First-principles data

| Crystal | Space group | Theory | Surface energy γ [J/m2] |
|---|---|---|---|
| NaYIrO₄(013) surface | No. 38 | r²SCAN | 1.2 |